Computed values

Na$_{2}$MnSnTe$_{4}$ (Cm, #8), [010]–[100] shear strain: +5.4%; DFT (PBE); average nearest-neighbor distance 2.923 angstrom; minimum distance from Te to its nearest neighbors 2.788 angstrom; distance from Te to its farthest first-shell neighbor 3.576 angstrom
RbB2C6 (Amm2), on the lattice of CsB2C6; DFT (PBE); average nearest-neighbor distance 1.667 angstrom; average distance from the Rb site to its 12 nearest neighbors 3.430 angstrom
MoHfP$_{2}$ (P$\bar{3}$m1, #164), +3.6% strain along [11$\bar{2}$0], no Poisson relaxation; DFT (PBE); average nearest-neighbor distance 2.540 angstrom; minimum distance from Mo to its nearest neighbors 2.506 angstrom; distance from Mo to its farthest first-shell neighbor 2.519 angstrom
HfSi$_{2}$N$_{4}$ (R3m, #160), -3% (11$\bar{2}$0) biaxial strain, out-of-plane dimension fixed; DFT (PBEsol); average nearest-neighbor distance 1.840 angstrom; minimum distance from Hf to its nearest neighbors 1.945 angstrom; distance from Hf to its farthest first-shell neighbor 2.086 angstrom
LiCo$_{3}$C (Pm$\bar{3}$m, #221), same cell size and shape as ScCo$_{3}$C; DFT (PBE); average nearest-neighbor distance 2.059 angstrom; average distance from the Li site to its 12 nearest neighbors 2.689 angstrom
CrCl3, sheet, +3% biaxial strain in its plane; DFT (PBEsol); average nearest-neighbor distance 2.343 angstrom; height difference Δz between the highest and lowest atoms 2.595 angstrom; minimum distance from Cr to its nearest neighbors 2.343 angstrom; distance from Cr to its farthest first-shell neighbor 2.343 angstrom
ZnTeO$_{4}$, sheet; DFT (PBEsol); average nearest-neighbor distance 1.894 angstrom; height difference Δz between the highest and lowest atoms 4.446 angstrom; unit-cell edge length a 4.875 angstrom; b lattice parameter 4.894 angstrom; average distance from the Te site to its 4 nearest neighbors 1.909 angstrom
Ru$_{3}$HgC (Pm$\bar{3}$m, #221), same cell size and shape as Fe$_{3}$HgC; DFT (PBE); average nearest-neighbor distance 2.127 angstrom; average distance from the Ru site to its 2 nearest neighbors 1.964 angstrom
Pb2TiRuO6 (Pmm2), +1.6% biaxial strain in the (001) plane, other dimensions held; DFT (PBE); average nearest-neighbor distance 2.070 angstrom; minimum distance from Pb to its nearest neighbors 2.549 angstrom; distance from Pb to its farthest first-shell neighbor 3.171 angstrom
Zr$_{4}$Co$_{7}$Ge$_{6}$ (Im$\bar{3}$m, #229), +1.6% (001) biaxial strain, out-of-plane dimension fixed; DFT (PBEsol); average nearest-neighbor distance 2.505 angstrom; minimum distance from Co to its nearest neighbors 2.409 angstrom; distance from Co to its farthest first-shell neighbor 2.531 angstrom
CuCr2O4 (Fd-3m), +1.5% biaxial strain in the (111) plane, other dimensions held; DFT (PBE); average nearest-neighbor distance 2.002 angstrom; minimum distance from Cu to its nearest neighbors 2.037 angstrom; distance from Cu to its farthest first-shell neighbor 2.047 angstrom
InGa$_{2}$N$_{3}$ (P3m1, #156), [11$\bar{2}$0]–[0001] shear strain: +6.75%; DFT (PBEsol); average nearest-neighbor distance 1.981 angstrom; minimum distance from N to its nearest neighbors 1.923 angstrom; distance from N to its farthest first-shell neighbor 2.178 angstrom
Zn$_{4}$WO$_{7}$ (F$\bar{4}$3m, #216), +2% (111) biaxial strain, out-of-plane dimension fixed; DFT (LDA); average nearest-neighbor distance 1.910 angstrom; minimum distance from O to its nearest neighbors 1.874 angstrom; distance from O to its farthest first-shell neighbor 1.960 angstrom
CuZnSSe (P3m1, #156), +2% (10$\bar{1}$0) biaxial strain, out-of-plane dimension fixed; DFT (PBE); average nearest-neighbor distance 2.364 angstrom; minimum distance from S to its nearest neighbors 2.339 angstrom; distance from S to its farthest first-shell neighbor 2.370 angstrom
ZrSnTe$_{4}$ (P$\bar{3}$m1, #164), +1% (0001) biaxial strain, out-of-plane dimension fixed; r2SCAN+D3(BJ); average nearest-neighbor distance 2.933 angstrom; minimum distance from Sn to its nearest neighbors 2.941 angstrom; distance from Sn to its farthest first-shell neighbor 2.941 angstrom
ScGe2SbTe5 (P3m1), -2.4% biaxial strain in the (0001) plane, other dimensions held; rVV10; average nearest-neighbor distance 2.927 angstrom; minimum distance from Te to its nearest neighbors 2.894 angstrom; distance from Te to its farthest first-shell neighbor 3.127 angstrom
MgScSe$_{2}$I (I$\bar{4}$m2, #119), [001]–[100] shear strain: +2.25%; DFT (PBEsol); average nearest-neighbor distance 2.647 angstrom; minimum distance from I to its nearest neighbors 3.004 angstrom; distance from I to its farthest first-shell neighbor 3.021 angstrom
IrCuAl$_{3}$ (P3m1, #156), same cell size and shape as NiCuAl$_{3}$; DFT (PBEsol); average nearest-neighbor distance 2.406 angstrom; average distance from the Ir site to its 11 nearest neighbors 2.554 angstrom
trigonal Te (P3$_{1}$21, #152), +2% strain along [11$\bar{2}$0], no Poisson relaxation; PBE+D3(BJ); average nearest-neighbor distance 2.911 angstrom; minimum distance from Te to its nearest neighbors 2.911 angstrom; distance from Te to its farthest first-shell neighbor 2.916 angstrom
orthorhombic ZnGeN$_{2}$, +2.4% (010) biaxial strain, out-of-plane dimension fixed; DFT (PBE); average nearest-neighbor distance 1.943 angstrom; minimum distance from N to its nearest neighbors 1.893 angstrom; distance from N to its farthest first-shell neighbor 2.118 angstrom
WSTe (P$\bar{6}$m2, #187), +3.6% strain along [11$\bar{2}$0], no Poisson relaxation; PBE+D3(BJ); average nearest-neighbor distance 2.566 angstrom; minimum distance from S to its nearest neighbors 2.439 angstrom; distance from S to its farthest first-shell neighbor 2.467 angstrom
Hf3ZrN4 (Cmmm), on the lattice of Hf3TiN4; DFT (PBEsol); average nearest-neighbor distance 2.209 angstrom; average distance from the Zr site to its 6 nearest neighbors 2.243 angstrom
MoPt$_{9}$ (P$\bar{6}$m2, #187), same cell size and shape as MoRu$_{9}$; DFT (r2SCAN); average nearest-neighbor distance 2.644 angstrom; average distance from the Pt site to its 12 nearest neighbors 2.690 angstrom
ZnO, [1$\bar{1}$00]–[0001] shear strain: +1.8%; DFT (PBE); average nearest-neighbor distance 2.002 angstrom; minimum distance from Zn to its nearest neighbors 2.002 angstrom; distance from Zn to its farthest first-shell neighbor 2.011 angstrom
WMo$_{3}$Se$_{8}$ (Pmm2, #25), -3.6% (010) biaxial strain, out-of-plane dimension fixed; rev-vdW-DF2; average nearest-neighbor distance 2.515 angstrom; minimum distance from Mo to its nearest neighbors 2.514 angstrom; distance from Mo to its farthest first-shell neighbor 2.518 angstrom
Zr$_{4}$O$_{7}$Te (Pmm2, #25), +2.4% strain along [010], no Poisson relaxation; DFT (PBEsol); average nearest-neighbor distance 2.116 angstrom; minimum distance from O to its nearest neighbors 1.979 angstrom; distance from O to its farthest first-shell neighbor 2.241 angstrom
Hf$_{5}$CO$_{4}$ (R$\bar{3}$m, #166), same cell size and shape as Hf$_{5}$CN$_{4}$; DFT (PBEsol); average nearest-neighbor distance 2.240 angstrom; average distance from the O site to its 6 nearest neighbors 2.272 angstrom
InGaNAs (R3m, #160), [0001]–[1$\bar{1}$00] shear strain: +1.12%; DFT (PBEsol); average nearest-neighbor distance 2.237 angstrom; minimum distance from Ga to its nearest neighbors 2.132 angstrom; distance from Ga to its farthest first-shell neighbor 2.133 angstrom
NiTe (P6$_{3}$/mmc, #194), same cell size and shape as CrTe; DFT (PBEsol); average nearest-neighbor distance 2.760 angstrom; average distance from the Ni site to its 8 nearest neighbors 2.810 angstrom
ordered AlTe$_{0.25}$Se$_{0.25}$S$_{0.5}$ (P3m1, no. 156), +3% uniaxial deformation along [11$\bar{2}$0], cell otherwise fixed; PBE+D3(BJ); average nearest-neighbor distance 2.444 angstrom; minimum distance from S to its nearest neighbors 2.369 angstrom; distance from S to its farthest first-shell neighbor 2.393 angstrom
WMo$_{3}$Te$_{8}$ (Imm2, #44), +3% (010) biaxial strain, out-of-plane dimension fixed; rev-vdW-DF2; average nearest-neighbor distance 2.755 angstrom; minimum distance from Mo to its nearest neighbors 2.754 angstrom; distance from Mo to its farthest first-shell neighbor 2.758 angstrom
GaTaC2 (P63mc, #186), fixed GaVC2 cell; DFT (PBE); average nearest-neighbor distance 1.979 angstrom; average distance from the Ta site to its 4 nearest neighbors 2.009 angstrom